DFT results

- ZrNb₂TaS₈ (P3m1, trigonal): HSE06+D3(BJ) (remark: doubtful: the cells may be in different spin or electronic states, so their differences needn't come from the stated change) near-Fermi-level density of states (DOS, window half-width ≈ 0.4 eV) 0.449 states/eV per atom